{"compound": "trigonal HfNbN2", "space_group": "P-3m1, No. 164", "system": "tungsten dopant on a niobium site, 1 in 8", "method": "PET-OMat-S (machine-learned potential)", "ΔE_sub [eV]": 2.0}